1. rhombohedral scandia (R3m), at 4 GPa: AM05 relative enthalpy ΔH vs. the R-3c polymorph 117.4 meV atom⁻¹